Calculated properties

Formula; Space group; Theory; Calculated bandgap [eV]
monoclinic Cs2SnS3; No. 12; r²SCAN+rVV10; 2.84
tetragonal Rb2AgAuBr6; No. 139; HSE06 hybrid DFT; 0.70
andalusite-type Al2GeO5; -; HSE06 hybrid DFT; 5.70
tetragonal Y3ZrRh4; No. 123; r2SCAN meta-GGA; 0.00
cubic MnInCr4Se8; No. 216; HSE06 hybrid DFT; 0.00
orthorhombic NaBiCo2F8; No. 65; HSE06 hybrid DFT; 4.90
Ni2MnAl; Fm-3m; r2SCAN meta-GGA; 0.00
K2CdU2Se6; C2/m; r²SCAN+rVV10; 0.00
monoclinic CuTi8N4; No. 12; r2SCAN meta-GGA; 0.00
tetragonal Fr2MgH4; No. 139; r2SCAN meta-GGA; 3.26
triclinic C12H13Br2N3Pd; No. 2; HSE06 hybrid DFT; 3.75
ScCoP; Pnma; r2SCAN meta-GGA; 0.00
monoclinic CsCoMnCl6; No. 5; HSE06 hybrid DFT; 1.66
PuTcB2; Pnma; r2SCAN meta-GGA; 0.00
orthorhombic Y2Rh2Si3; No. 63; HSE06 hybrid DFT; 0.00
trigonal NaLiCdTe2; No. 156; HSE06 hybrid DFT; 1.86
monoclinic Na4NiI6F; No. 8; HSE06 hybrid DFT; 1.04
tetragonal La2Au4Sn3Ge; No. 115; r2SCAN meta-GGA; 0.00
monoclinic Ac4CuO7; No. 12; HSE06 hybrid DFT; 3.04
triclinic Rh(O2)F4; No. 2; HSE06 hybrid DFT; 0.70
tetragonal CaY3Rh4; No. 123; r2SCAN meta-GGA; 0.00
KUAu2Sb2; P-3m1; r²SCAN+rVV10; 0.00
tetragonal BaLaCuCoO5; No. 99; HSE06 hybrid DFT; 2.43
monoclinic Sr3PtAg; No. 14; r2SCAN meta-GGA; 0.00
monoclinic HgSnCl4; No. 15; HSE06 hybrid DFT; 3.41
tetragonal LiMg2InTe4; No. 121; HSE06 hybrid DFT; 2.68
orthorhombic Mg2Ga; No. 63; r2SCAN meta-GGA; 0.00
trigonal Ba3MgTc2O9; No. 164; HSE06 hybrid DFT; 1.36
CsKCaF4; I4mm; HSE06 hybrid DFT; 8.05
monoclinic C16H9ClF3N3O2; No. 7; HSE06 hybrid DFT; 3.99
NaTlCa2Br6; R3; r²SCAN+rVV10; 4.24
MgMnO2; Pmmn; HSE06 hybrid DFT; 3.63